Simulation summary

According to HSE06, trigonal NaNiScF6 [P-31c, trigonal] has a calculated direct band gap of 6.60 eV.
At the HSE06 level, C14H14Cl2CoN4 [P21] shows a calculated direct band gap of 4.42 eV.
According to HSE06, rhombohedral Tl2BaMo2O8 [R-3m, rhombohedral] has a calculated direct band gap of 4.71 eV, a calculated band gap with SOC of 4.57 eV and a calculated lowest direct bandgap including spin-orbit interaction of 4.57 eV.
At the HSE06 level, ZnNi2F6 [P42/mnm] shows a calculated direct band gap of 6.02 eV.
According to r2SCAN, monoclinic BaTeF6 [C2/m, monoclinic] has a calculated direct band gap of 4.81 eV and a calculated band gap with SOC of 4.38 eV.
At the HSE06 level, La4AmN5 [I4] shows a calculated direct band gap of 0.66 eV.
According to r2SCAN, monoclinic AgZn2WO6 [P2_1/c, monoclinic] has a calculated direct band gap of 0.52 eV and a calculated band gap with SOC of 0.34 eV.
At the HSE06 level, triclinic K2IF5 [P-1, triclinic] shows a calculated direct band gap of 4.67 eV, a calculated band gap with SOC of 4.51 eV and a calculated lowest direct bandgap including spin-orbit interaction of 4.63 eV.
According to HSE06, orthorhombic YSBr [Pmmn, orthorhombic] has a calculated direct band gap of 3.85 eV and a calculated band gap with SOC of 3.82 eV.
At the HSE06 level, trigonal BeRe2O8 [P-3m1, trigonal] shows a calculated direct band gap of 5.23 eV, a calculated band gap with SOC of 5.15 eV and a calculated lowest direct bandgap including spin-orbit interaction of 5.21 eV.
According to r2SCAN, tetragonal Li6NI2Br [I4/m, tetragonal] has a calculated direct band gap of 3.18 eV and a calculated band gap with SOC of 3.06 eV.
According to r2SCAN+rVV10, CaPbGeBr6 [P-31c] has a calculated direct band gap of 2.56 eV and a calculated band gap with SOC of 1.92 eV.
At the HSE06 level, monoclinic Sr(BrO3)2 [Cc, monoclinic] shows a calculated direct band gap of 6.07 eV and a calculated band gap with SOC of 6.00 eV.
According to HSE06, cubic MgSnF6 [Fm-3m, cubic] has a calculated direct band gap of 7.58 eV, a calculated band gap with SOC of 7.57 eV and a calculated lowest direct bandgap including spin-orbit interaction of 7.57 eV.
According to r2SCAN, monoclinic Tl3CuCd2F9 [C2/m, monoclinic] has a calculated direct band gap of 1.24 eV and a calculated band gap with SOC of 1.08 eV.
According to HSE06, Ca3Cu3(PO4)4 [P21/c] has a calculated direct band gap of 3.99 eV.
At the HSE06 level, tetragonal TaMoO4 [I4_1md, tetragonal] shows a calculated direct band gap of 1.08 eV.
According to r2SCAN+rVV10, monoclinic RbBaNbSe4 [P2_1/m, monoclinic] has a calculated direct band gap of 2.07 eV.
According to HSE06, MgAl2TeO6 [C2/c] has a calculated direct band gap of 4.58 eV, a calculated band gap with SOC of 4.48 eV and a calculated lowest direct bandgap including spin-orbit interaction of 4.54 eV.
According to HSE06, rhombohedral Rb2Pb(OH)6 [R-3, rhombohedral] has a calculated direct band gap of 3.79 eV, a calculated band gap with SOC of 3.79 eV and a calculated lowest direct bandgap including spin-orbit interaction of 3.79 eV.
At the HSE06 level, NaBaFeCmO6 [F-43m] shows a calculated direct band gap of 0.62 eV.
According to HSE06, tetragonal CaHfV2O8 [I-4m2, tetragonal] has a calculated direct band gap of 4.09 eV, a calculated band gap with SOC of 4.09 eV and a calculated lowest direct bandgap including spin-orbit interaction of 4.09 eV.
According to HSE06, Tl2IF5 [P-1] has a calculated direct band gap of 3.65 eV, a calculated band gap with SOC of 3.26 eV and a calculated lowest direct bandgap including spin-orbit interaction of 3.56 eV.
At the HSE06 level, triclinic HfSe4Br2Cl4 [P-1, triclinic] shows a calculated direct band gap of 2.00 eV, a calculated band gap with SOC of 1.93 eV and a calculated lowest direct bandgap including spin-orbit interaction of 1.99 eV.